Computed values

When the (Mg_Al + Sc_Al) complex in wurtzite aluminum nitride (charge 0, spin 1/2, about Cs symmetry, nucleus: N with 2 Al at 1.84 Å, 1 Mg at 1.99 Å and 1 Sc at 2.05 Å, 3.22 Å from the atom with the most spin) is calculated with r2SCAN on HSE06 geometries (remark: in a test radical the isotropic part was over 25% off the all-electron value), the isotropic part of the nitrogen-14 hyperfine tensor is 4.94 MHz and the axial part b of the ¹⁴N hyperfine interaction (A∥ = a_iso + 2b) is 4.71 MHz.